compound & space group & method & calculated band-gap energy [eV] \\
\hline
Y$_{3}$CoZn$_{2}$Al$_{3}$ & P$\bar{6}$2m, #189 & MS-B86bl & 0.0 \\